Simulation summary

[HSE06 + one-dimensional multiphonon theory] monoclinic HfO2, W_Hf defect, spin magnetic moments of 2 and 3 μB in charge states 0 and -1, respectively (remark: from an extrapolated curve; other routes probably dominate; such values missed their lab check badly, and real capture can be far faster): direct multiphonon-emission cross section for conduction-band electron capture at room temperature, q = 0 = 6.6e-18 cm², direct multiphonon-emission cross section for conduction-band electron capture at 150 K, q = 0 = 3.7e-18 cm², direct multiphonon-emission cross section for conduction-band electron capture at 450 K, q = 0 = 8.8e-18 cm², nonradiative electron capture coefficient at room temperature, direct multiphonon emission, for a center initially in charge state 0 = 6.2e-11 cm³/s, activation energy of the electron capture cross-section near 300 K, charge state 0 = 0.02 eV